DFT results

SrMnF5 (C2/c, no. 15) / r²SCAN+U shifted to the HSE06 gap / RI (long-wavelength limit): 1.46 / optical dielectric constant: 2.13 / n at 589 nm: 1.47 / optical birefringence (λ → ∞): 0.073 / birefringence at 589 nm: 0.077 / reciprocal dispersive power: 56
CsCdAsS3 (P21/c, no. 14) / r²SCAN+rVV10 shifted to the HSE06 gap / RI (long-wavelength limit): 2.18 / optical dielectric constant: 4.75 / n at 589 nm: 2.29 / optical birefringence (λ → ∞): 0.163 / birefringence at 589 nm: 0.201 / reciprocal dispersive power: 15
Rb2CdBr2Cl2 (I4/mmm) / r²SCAN+rVV10 shifted to the HSE06 gap / RI (long-wavelength limit): 1.72 / optical dielectric constant: 2.96 / n at 589 nm: 1.75 / optical birefringence (λ → ∞): 0.030 / birefringence at 589 nm: 0.035 / reciprocal dispersive power: 32
Cs2V2O6·H2O (Pbcm, no. 57) / r²SCAN shifted to the HSE06 gap / RI (long-wavelength limit): 1.74 / optical dielectric constant: 3.03 / n at 589 nm: 1.78 / optical birefringence (λ → ∞): 0.061 / birefringence at 589 nm: 0.062 / reciprocal dispersive power: 29
Sr2GeO4 (Fddd, no. 70) / r²SCAN shifted to the HSE06 gap / RI (long-wavelength limit): 1.73 / optical dielectric constant: 2.98 / n at 589 nm: 1.75 / optical birefringence (λ → ∞): 0.019 / birefringence at 589 nm: 0.020 / reciprocal dispersive power: 49
PmBN2 (R-3c, no. 167) / r²SCAN shifted to the HSE06 gap / RI (long-wavelength limit): 2.38 / optical dielectric constant: 5.66 / n at 589 nm: 2.47 / optical birefringence (λ → ∞): 0.083 / birefringence at 589 nm: 0.088 / reciprocal dispersive power: 20
In3SbSe6 (P21/m) / r²SCAN+rVV10 shifted to the HSE06 gap / RI (long-wavelength limit): 3.52 / optical dielectric constant: 12.4 / n at 589 nm: 4.06 / optical birefringence (λ → ∞): 0.344 / birefringence at 589 nm: 0.660 / direct-transition absorption onset at α = 1 × 10⁴ cm⁻¹: 1.41 eV
AgCuF4 (C2/c, no. 15) / r²SCAN shifted to the HSE06 gap / RI (long-wavelength limit): 2.90 / optical dielectric constant: 8.38 / n at 589 nm: 1.23 / optical birefringence (λ → ∞): 0.579 / birefringence at 589 nm: 1.693 / direct-transition absorption onset at α = 1 × 10⁴ cm⁻¹: 1.31 eV
NaSi3BO8 (P-1, no. 2) / r²SCAN shifted to the HSE06 gap / RI (long-wavelength limit): 1.55 / optical dielectric constant: 2.40 / n at 589 nm: 1.56 / optical birefringence (λ → ∞): 0.006 / birefringence at 589 nm: 0.006 / reciprocal dispersive power: 91; vs observed: refractive index 1.573 (reedmergnerite, single crystal, at 589 nm, greatest principal value)
YPuCl6 (C2, no. 5) / r²SCAN+rVV10 shifted to the HSE06 gap / RI (long-wavelength limit): 1.69 / optical dielectric constant: 2.85 / n at 589 nm: 1.71 / optical birefringence (λ → ∞): 0.051 / birefringence at 589 nm: 0.055 / reciprocal dispersive power: 47
NpI3 (Cmcm, no. 63) / r²SCAN+rVV10 shifted to the HSE06 gap / RI (long-wavelength limit): 2.28 / optical dielectric constant: 5.20 / n at 589 nm: 2.41 / optical birefringence (λ → ∞): 0.158 / birefringence at 589 nm: 0.239 / direct-transition absorption onset at α = 1 × 10⁴ cm⁻¹: 2.75 eV
BaMgTe2 (Pnma, no. 62) / r²SCAN+rVV10 shifted to the HSE06 gap / RI (long-wavelength limit): 2.49 / optical dielectric constant: 6.22 / n at 589 nm: 2.71 / optical birefringence (λ → ∞): 0.060 / birefringence at 589 nm: 0.114 / direct-transition absorption onset at α = 1 × 10⁴ cm⁻¹: 2.73 eV